| crystal | space group | case | method | remark | result |
|---|---|---|---|---|---|
| Cs$_2$SeBr$_6$ | Fm-3m | +2.4% uniaxial deformation along [111] | GGA-PBEsol | without LO-TO splitting | maximum zone-center phonon frequency (no LO-TO splitting) 220 cm-1 |
| Hg$_2$SSe | P3m1 | -3.6% isotropic strain within the (0001) plane | Stillinger-Weber (force field) | - | E$_{strained}$ − E$_{unstrained}$ 21.91 meV per atom; average in-plane stress (tensile positive) -3.753 GPa |
| AlGaInP$_3$ | P3m1 | +1% isotropic strain within the (0001) plane | r2SCAN meta-GGA | - | calculated minimum direct band gap 1.418 eV |
| BiTeF | P6$_3$mc | - | PBE+D3(BJ) | - | B$_0$ 34 GPa |